Calculations on orthorhombic Co2Sc3Si3 (space group No. 63) with r²SCAN (remark: the magnetic order is undecided) yield a largest atomic moment of 0.85 μB, a magnetisation of 0.00 T, a size of the spin polarisation at Fermi level of 0.0 % and a lead of parallel spins over the best other order of -4 meV per magnetic atom. With r²SCAN+rVV10, we obtain for monoclinic CsScS4H4 (space group No. 12) a net magnetic moment of 0.0 μB per atom. With r²SCAN, we obtain for Co5Pd (space group P-62m) a largest atomic moment of 1.98 μB, a magnetisation of 1.60 T, a size of the spin polarisation at Fermi level of 70 % and a lead of parallel spins over the best other order of 163.1 meV per magnetic atom. With r²SCAN+U, we obtain for CoBO3 (space group P63/m) a formation energy of -1.8 eV per atom. With r²SCAN+U, we obtain for Mn2O(AsO4) (space group C2/c) a density of 4.44 g/cm³ and an energy above competing phases of 26 meV/atom. With r²SCAN+rVV10 with independent particles and HSE06's gap, at long wavelengths, we obtain for monoclinic CsSbSe2 (space group No. 14) (gap: HSE06, wavelength: 589, thickness: 500) a long-wave refractive index by independent particles of 2.61 and a long-wave birefringence by independent particles of 0.475. With r²SCAN+rVV10, we obtain for hexagonal NbTiBa2S6 (space group No. 187) a formation energy of -1.9 eV per atom. Experimentally, BaF2 (Fm-3m) has a formation enthalpy of -1200 kJ/mol, or -4.146 eV/atom (298 K). Calculations on orthorhombic BaF2 (space group Pnma) with GGA-PBE yield a formation energy of -3.9 eV per atom.